Hg3Cd2Te5 (R-3m) by SG4 (remark: doubtful: the k-mesh, or the interpolation on it, may be too coarse) -> density of states within about 0.2 eV of the Fermi level 0.499 states/eV per atom
CoNi (No. 221) by HSE06 (remark: doubtful: it includes the strain energy of another functional's geometry) -> energy relative to the P4/nmm structure 9.33 meV/atom
Mg₄ZnTe₅ (No. 166) by vdW-DF-C09 -> energy of formation -0.71 eV per atom
Ag₄CuAuBi₂Te₈ (No. 119), in the unit cell of Ag₄CuAuV₂Te₈ by HSE06 -> calculated band gap 0.00 eV
TiV₅ (No. 65) by PBEsol -> bulk modulus 176 GPa
TiNb₄ (No. 12), under uniaxial strain of +1.6% in the [100] direction, other dimensions fixed by r2SCAN+rVV10 -> calculated band gap 0.00 eV
Be₂HgZnS₄ (No. 8) by PBEsol -> hole mass (harmonic mean over directions) 0.482 m_e
BeAs₂ (No. 15), under an applied pressure of 4 GPa by HSE06 -> longest distance from Be to its first shell of neighbours 2.225 Å, change in volume -4.513 %
Sr2MnGe2OS6 (P-421m), spins ferromagnetic by r2SCAN+rVV10 -> net moment 0.42 μB per atom
GaVO4 (Cmmm) by HSE06 -> volume 9.8 Å³ per atom
Ag₂ZnSiS₄ (No. 7), +0.5% strain applied along the [001] axis by B3PW91 -> calculated smallest direct gap 3.370 eV [observed: unstrained Ag2ZnSiS4 (monoclinic, Pc): band gap 3.28 eV (direct)]
Co₂NiCu (No. 99) by PET-OMat-S (machine-learned potential) -> lowest optical phonon at the zone centre (negative if imaginary) 142.7 cm⁻¹
TlVF₈ (No. 38), +1% strain applied along the [001] axis by r2SCAN (remark: doubtful) -> hole mass (harmonic mean over directions) 0.880 m_e
K₂LiGaF₆ (No. 225) by r2SCAN -> mean electron mass 0.69 electron masses
C₁₀H₂₂Cl₄Se₂Sn (No. 15), under an applied pressure of 2 GPa by r2SCAN+rVV10 -> mean electron mass 3.24 electron masses
SrCaPd2Al4Si2 (C2), +2.4% biaxial strain in the (100) plane by PET-OMat-S (machine-learned potential) -> energy relative to the unstrained cell 9.713 meV/atom, mean in-plane stress, positive in tension 3.280 GPa
TiV₂Cu (No. 99), in the unit cell of TiNb₂Cu by MS-B86bl -> density of states within about 0.2 eV of the Fermi level 1.389 states/eV per atom, mean Fermi velocity 2.081 10⁵ m/s
CaLaPt₂Ni₆B₂ (No. 191) by TPSS (remark: doubtful: it includes the strain energy of another functional's geometry) -> energy of formation -0.50 eV per atom
Ti₃Fe₂Pt (No. 123) by PBEsol -> elastic constant C33 341.9 GPa, elastic constant C44 68.23 GPa, Poisson's ratio (Hill average) 0.327, longitudinal speed of sound in a polycrystal 5.830 km/s, transverse speed of sound in a polycrystal 2.953 km/s, elastic Debye temperature 415.9 K
Pt₃SSe₅ (No. 157) by rev-vdW-DF2 -> shear modulus (Hill average) 36.24 GPa, Young's modulus (Hill average) 89.94 GPa, elastic constant C11 178.6 GPa, elastic constant C12 59.36 GPa, elastic constant C13 36.19 GPa, elastic constant C33 42.41 GPa
LaHfSbO₆ (No. 149) by HSE12s -> calculated smallest direct gap 5.542 eV
Pt2In3 (P-3m1) by r2SCAN -> lattice constant a 4.569 Å, lattice constant c 5.585 Å, density 12.08 g/cm³, mean distance to the nearest neighbour 2.737 Å, shortest distance from Pt to its first shell of neighbours 2.724 Å, longest distance from Pt to its first shell of neighbours 3.207 Å [observed: a = 4.53, c = 5.51 Å (D5_13)]
TiZrPtS₆ (No. 156), under an applied pressure of 2 GPa by rev-vdW-DF2 -> density of states within about 0.2 eV of the Fermi level 0.168 states/eV per atom
LaYTa₂O₈ (No. 5), -1% (001) biaxial strain by PBEsol -> volume 12.7 Å³ per atom